[DFT-LDA] hexagonal GeO2(0001) slab, 5.6 Å thick film: mean nearest-neighbour distance = 1.688 angstrom, film thickness t from the outermost nuclear positions = 4.522 angstrom, minimum atomic pair distance r_min = 1.623 angstrom
[DFT (PBE)] hexagonal FeSe (P63/mmc), (11-20) surface, 3.8 Å film: mean nearest-neighbour distance = 2.518 angstrom, film thickness t from the outermost nuclear positions = 2.828 angstrom, minimum atomic pair distance r_min = 2.517 angstrom
[DFT (PBE)] In2GaAsSb2(0 1 0) slab (Imm2, orthorhombic), 13.5 Å thick film: mean nearest-neighbour distance = 2.664 angstrom, film thickness t from the outermost nuclear positions = 11.62 angstrom, minimum atomic pair distance r_min = 2.615 angstrom
[DFT (PBEsol)] ordered In0.5Al0.5P0.5Sb0.5(11-20) slab (R3m, rhombohedral), 4.2 Å thick film: mean nearest-neighbour distance = 2.455 angstrom, film thickness t from the outermost nuclear positions = 3.225 angstrom, minimum atomic pair distance r_min = 2.303 angstrom
[r2SCAN meta-GGA] LaOBiTe2(1 1 0) slab (P4/nmm, tetragonal), 6.4 Å thick film: mean nearest-neighbour distance = 2.684 angstrom, film thickness t from the outermost nuclear positions = 4.562 angstrom, minimum atomic pair distance r_min = 2.228 angstrom
[DFT (PBE)] ordered Mg0.75Zn0.25O(11-20) slab (R-3m, rhombohedral), 6.0 Å thick film: mean nearest-neighbour distance = 2.009 angstrom, film thickness t from the outermost nuclear positions = 4.506 angstrom, minimum atomic pair distance r_min = 1.982 angstrom
[DFT (PBEsol)] ScZnInO4(11-20) slab (R3m, rhombohedral), 3.4 Å thick film: mean nearest-neighbour distance = 1.960 angstrom, film thickness t from the outermost nuclear positions = 2.580 angstrom, minimum atomic pair distance r_min = 1.891 angstrom
[DFT (PBEsol)] PtCuAl4(1 1 0) slab (Cmme, orthorhombic), 6.6 Å thick film: mean nearest-neighbour distance = 2.469 angstrom, film thickness t from the outermost nuclear positions = 5.232 angstrom, minimum atomic pair distance r_min = 2.394 angstrom
[DFT (PBE)] WPdSi(0 1 0) slab (Pnma, orthorhombic), 3.6 Å thick film: mean nearest-neighbour distance = 2.423 angstrom, film thickness t from the outermost nuclear positions = 2.759 angstrom, minimum atomic pair distance r_min = 2.383 angstrom
[DFT (PBE)] BaTaS3(10-10) slab (P6_3/mmc, hexagonal), 18.0 Å thick film: mean nearest-neighbour distance = 2.657 angstrom, film thickness t from the outermost nuclear positions = 16.17 angstrom, minimum atomic pair distance r_min = 2.471 angstrom
[rev-vdW-DF2] 3R-NbS2 (R3m, rhombohedral), ultrathin sheet, 5-layer-thick film: mean nearest-neighbour distance = 2.477 angstrom, thickness between the outermost atoms = 27.34 angstrom, average interlayer distance d = 6.049 angstrom
[DFT (PBEsol)] AgAuCuSn(11-20) slab (P3m1, trigonal), 4.2 Å thick film: mean nearest-neighbour distance = 2.562 angstrom, film thickness t from the outermost nuclear positions = 2.402 angstrom, minimum atomic pair distance r_min = 2.541 angstrom
[rev-vdW-DF2] PbBr2 (Cmce, orthorhombic), ultrathin sheet, 4-layer-thick film: mean nearest-neighbour distance = 3.052 angstrom, thickness between the outermost atoms = 22.95 angstrom, average interlayer distance d = 6.513 angstrom
[PBE+D3(BJ)] PAsO4 (Pnma, orthorhombic), ultrathin sheet, 1-layer: mean nearest-neighbour distance = 1.596 angstrom, thickness between the outermost atoms = 4.845 angstrom, a = 5.140 angstrom, lattice parameter b = 7.169 angstrom
[DFT (PBEsol)] RbBSe3(0 1 0) slab (P2_1/c, monoclinic), 18.4 Å thick film: mean nearest-neighbour distance = 2.328 angstrom, film thickness t from the outermost nuclear positions = 16.47 angstrom, minimum atomic pair distance r_min = 2.037 angstrom
[DFT-LDA] MoSi2-type Hf2Cu(1 1 0) slab (I4/mmm, tetragonal), 4.4 Å thick film: mean nearest-neighbour distance = 2.549 angstrom, film thickness t from the outermost nuclear positions = 2.023 angstrom, minimum atomic pair distance r_min = 2.549 angstrom
[r2SCAN meta-GGA] Ru5Rh2(1 0 0) slab (C2/m, monoclinic), 13.2 Å thick film: mean nearest-neighbour distance = 2.595 angstrom, film thickness t from the outermost nuclear positions = 12.32 angstrom, minimum atomic pair distance r_min = 2.507 angstrom
[r2SCAN meta-GGA] Ta3CN2(0 1 0) slab (Amm2, orthorhombic), 4.5 Å thick film: mean nearest-neighbour distance = 2.003 angstrom, film thickness t from the outermost nuclear positions = 3.533 angstrom, minimum atomic pair distance r_min = 1.980 angstrom
[DFT (PBEsol)] TlSbPBr (R3m), (11-20) surface, 7.9 Å film: mean nearest-neighbour distance = 2.721 angstrom, film thickness t from the outermost nuclear positions = 8.401 angstrom, minimum atomic pair distance r_min = 2.537 angstrom
[DFT (PBEsol)] ordered Cd0.5Zn0.5S(11-20) slab (P3m1, trigonal), 3.9 Å thick film: mean nearest-neighbour distance = 2.294 angstrom, film thickness t from the outermost nuclear positions = 2.531 angstrom, minimum atomic pair distance r_min = 2.243 angstrom
[r2SCAN meta-GGA] BaN2(0 1 0) slab (C2/c, monoclinic), 8.7 Å thick film: mean nearest-neighbour distance = 1.702 angstrom, film thickness t from the outermost nuclear positions = 7.404 angstrom, minimum atomic pair distance r_min = 1.196 angstrom
[DFT-LDA] rocksalt LiF(0 0 1) slab, 9.8 Å thick film: mean nearest-neighbour distance = 1.937 angstrom, film thickness t from the outermost nuclear positions = 7.847 angstrom, minimum atomic pair distance r_min = 1.916 angstrom
[DFT (PBEsol)] ordered Zr0.5Ti0.5Si(1 0 0) slab (P2_1/m, monoclinic), 5.1 Å thick film: mean nearest-neighbour distance = 2.574 angstrom, film thickness t from the outermost nuclear positions = 3.627 angstrom, minimum atomic pair distance r_min = 2.548 angstrom
[DFT-LDA] YScAlN3(11-20) slab (P3m1, trigonal), 9.5 Å thick film: mean nearest-neighbour distance = 2.030 angstrom, film thickness t from the outermost nuclear positions = 8.528 angstrom, minimum atomic pair distance r_min = 1.860 angstrom
[DFT (PBEsol)] GaAl (Cm), (010) surface, 8.9 Å film: mean nearest-neighbour distance = 2.763 angstrom, film thickness t from the outermost nuclear positions = 7.290 angstrom, minimum atomic pair distance r_min = 2.727 angstrom
[DFT (PBE)] L21 Ni2MnSn(1 1 0) slab, 6.4 Å thick film: mean nearest-neighbour distance = 2.552 angstrom, film thickness t from the outermost nuclear positions = 4.695 angstrom, minimum atomic pair distance r_min = 2.490 angstrom
[DFT (PBEsol)] Mo3CrN4(11-20) slab (P-6m2, hexagonal), 5.6 Å thick film (remark: doubtful): mean nearest-neighbour distance = 2.007 angstrom, film thickness t from the outermost nuclear positions = 4.121 angstrom, minimum atomic pair distance r_min = 1.911 angstrom
[rev-vdW-DF2] GeBiSbSe4 (R3m), sheet, 2 layers: mean nearest-neighbour distance = 2.812 angstrom, thickness between the outermost atoms = 23.71 angstrom, average interlayer distance d = 13.16 angstrom
[DFT (PBEsol)] Cd2PCl(11-20) slab (R3m, rhombohedral), 6.5 Å thick film: mean nearest-neighbour distance = 2.446 angstrom, film thickness t from the outermost nuclear positions = 4.866 angstrom, minimum atomic pair distance r_min = 2.396 angstrom
[DFT (PBEsol)] CrCo2(0 0 1) slab (I4/mmm, tetragonal), 10.3 Å thick film (remark: doubtful): mean nearest-neighbour distance = 2.391 angstrom, film thickness t from the outermost nuclear positions = 8.445 angstrom, minimum atomic pair distance r_min = 2.371 angstrom
[DFT (PBEsol)] ordered Sc0.25In0.25Al0.5N(11-20) slab (P3m1, trigonal), 5.0 Å thick film: mean nearest-neighbour distance = 1.915 angstrom, film thickness t from the outermost nuclear positions = 3.593 angstrom, minimum atomic pair distance r_min = 1.796 angstrom
[DFT (PBEsol)] AuCuAl4 (I422), (100) surface, 12.3 Å film: mean nearest-neighbour distance = 2.543 angstrom, film thickness t from the outermost nuclear positions = 10.61 angstrom, minimum atomic pair distance r_min = 2.486 angstrom